Simulation summary

We ran r2SCAN+rVV10 on an unsupported w-AlN(0001) film (P6_3mc, 7 cation layers) (2×2 cell, with 3 × (OH⁻ added on the positive face and H⁺ added on the negative face), doped with 1 Ga for Al per 33 Å² cell, dopants in the outermost cation layer at the polarization's positive face) (remark: this method missed its lab check) and found that its Ga segregation energy relative to the film center, negative when favorable is 0.040 eV per Ga.

We ran PBEsol on r2SCAN+rVV10 geometries on an unsupported (0001) slab of corundum-type α-Al2O3 (space group R-3c) containing 7 cation layers (indexed on a 4.8 × 4.8 × 13.0 Å cell, 2×2 cell, bare, doped with 1 Ga for Al per 78 Å² cell, dopants in the outermost cation layer) (remark: the same calculation in r2SCAN+rVV10 missed its lab check) and found that its Ga segregation energy relative to the film center, negative when favorable is -0.648 eV per Ga.